{"compound": "Sc6Au5Ag", "system": "(010) film, about 7 Å thick ({110} on the underlying cubic axes), with Li for the outermost Au", "method": "DFT (PBEsol)", "mean density of states in a window of roughly ±0.2 eV centred on E_F [states/eV per atom]": 1.579}
{"compound": "TaNb₃N₄O₄", "space_group": "C2, no. 5", "method": "r2SCAN meta-GGA", "CBM effective mass [m0]": 0.41}